{"compound": "clean molybdenum (110) surface", "system": "HfCl4 adsorbed on a full inhibitor layer of ethanol (bound by EtOH → C2H5O* + ½ H2; 5.9 per nm²), 1.54 nm² supercell", "method": "r2SCAN+rVV10", "d(Cl_mol···H_inh), shortest [Å]": 2.93, "precursor Hf height above the top non-hydrogen atom of the undisturbed layer [Å]": 2.9, "net charge of the adsorbed molecule by Bader charge analysis [e]": -0.12}